Calculated properties

Al4 Cu1 Ru1 in P4/mmm by DFT-r2SCAN (remark: doubtful: the k-mesh, or the interpolation on it, may be too coarse) → DOS within ~0.2 eV of EF 0.441 states/eV per atom
Zr3Mn3Ge2Si, (10-10) film, about 11 Å thick (on the ordered crystal's own axes), with Ga for the outermost Ge by DFT-PBEsol → workfunction 3.7 eV
Mn2 Sb2 Sr1 in P-3m1, Si_Sb, 1 in 12 by r2SCAN+rVV10 (remark: doubtful) → total spin moment per cell 0.111 μ_B, highest spin moment of any atom 4.246 μ_B
TiCo4Ge6 in I-42m by DFT-PBEsol → bulk modulus B 157 GPa
F6 Mg1 Pd1(10-10) in R-3, 5.8 Å film by DFT-r2SCAN → surface energy 1.1 J/m2
gamma-TeO2 in P212121, Se substituting for O (next to 1 Te), 1 in 16 by DFT-HSE06 → a 4.548 Å, cell length b 5.123 Å, unit-cell edge length c 9.106 Å, d_avg (doped site to nearest atom) 2.460 Å, volumetric strain based on volume per atom 7.347 %
Ca2 Ga7 Zn1 in P-4m2 by DFT (LDA) → DOS within ~0.4 eV of EF 0.247 states/eV per atom
C2 Ta1 Ti1 in P2/m, W_Ti (site 2 of 2), 1 in 6 by DFT-PBEsol → substitutional energy 2.0 eV
bismuth tellurochloride in P6_3mc, free-standing 2D crystal, 2 layers by DFT-PBEsol (remark: doubtful) → ionization potential 5.1 eV
Bi8 La4 Ni3 in P-4m2, Pb_Bi (site 2 of 4), 1 in 16 by DFT (LDA) (remark: doubtful: it includes the strain energy of another functional's geometry) → substitutional energy 0.4 eV
AgGe2P3 in Cc by r2SCAN0 (remark: doubtful) → calculated band gap 1.1 eV
Ti3TaMo8 in Immm, Cr substituting for Mo (next to 9 Mo, 2 Ta and 3 Ti), 1 in 24 by DFT-r2SCAN → DOS within ~0.4 eV of EF 0.750 states/eV per atom
purple plague (AuAl2) in Fm-3m, Sn substituting for Au, 7.69% Sn by r2SCAN+D3(BJ)-ATM → DOS within ~0.4 eV of EF 0.246 states/eV per atom
Cs2 H4 Pt1 in P4_2/mnm by DFT-PBEsol → calculated widest band gap in the vicinity of the Fermi level 3.386 eV, calculated energy gap between occupied and unoccupied states 3.386 eV
C1 Hf1 N4 Zr4(010) in Imm2, 9.1 Å film by DFT-PBEsol → DOS within ~0.2 eV of EF 0.332 states/eV per atom
C1 Ge5 in P-3m1, In_Ge (site 4 of 5), 1 in 40 by DFT-r2SCAN → calculated energy gap between occupied and unoccupied states 0.000 eV